a free-standing (111) film of 5 cation layers cut from polar orthorhombic (Pca21) ZrO2, polar axis c, at +3% biaxial strain, bare by r2SCAN+rVV10 (remark: this method missed its lab check) -> change from the bulk in the spacing between cation layers 1 and 2 (counted from the polarization's positive face) -2.2 %, change from the bulk in the spacing between cation layers 2 and 3 (counted from the polarization's positive face) -0.3 %, change from the bulk in the spacing between cation layers 3 and 4 (counted from the polarization's positive face) -1.0 %, change from the bulk in the spacing between cation layers 4 and 5 (counted from the polarization's positive face) -2.1 %
M-phase (P21/c) HfO2 (100) film with 6 layers of metal ions and vacuum on both sides, with 1 × (O replaced by NH) on each face per 27 Å² cell by r2SCAN+rVV10 (remark: not checked against measurements) -> change from the bulk in the spacing between cation layers 1 and 2 (counted from the surface, mean of both faces) -5.4 %, change from the bulk in the spacing between cation layers 2 and 3 (counted from the surface, mean of both faces) -0.4 %, change from the bulk in the spacing between cation layers 3 and 4 (counted from the surface, mean of both faces) -0.2 %